First-principles data

DFT (r2SCAN) predicts that substitutional Ni on Sc sites at the Al3Sc(111)/O-terminated α-quartz SiO2(0001) coincidence interface (ground-state solute site, one solute per 0.87 nm² of interface, lattice-matched at 3:4 surface cells with a 30° twist, SiO2 strained by 1.7% and 1.7%) (remark: an idealized interface, with no sites tried inside the SiO2; the partner has distorted; a lower structure may exist) has a shortest Ni-Al distance from the solute of 2.32 Å, a Bader charge of the Ni solute of -3.65 e and a Voronoi volume of the Ni solute of 13.7 Å³.